diffusion of the interstitial O along the coincidence interface of tetragonal WSi2(110) with N-terminated TiN(111), 4:9 supercell match, relative rotation 0.2°, with the strain (1.2% and 0.4%) applied to TiN by PBEsol (remark: the same calculation in r2SCAN missed its lab check; an idealized interface; some host atoms leave their sites in the lowest form) → segregation energy from the same defect in bulk WSi2 (negative if bound) -3.83 eV